Simulation summary

compound & symmetry & case & theory & remark & energy of substitution [eV] \\
\hline
monoclinic barium tungstate & C2/c & point defect Zn$_{W}$, substituted fraction x = 1/4 & HSE06 & doubtful & 11.55 \\
tetragonal YPdZnGe$_2$ & I$\bar{4}$m2 & point defect Al$_{Ge}$, substituted fraction x = 1/10 & HSE06 & - & -0.16 \\
triclinic SrSi$_7$P$_{10}$ & P1 & point defect Se$_{P}$ (site 3 of 10), substituted fraction x = 1/20 & PBEsol & - & 0.47 \\
CaFe2Ni3 & P6/mmm & Na substituting for Ca, 1 in 6 & r2SCAN & - & 1.55 \\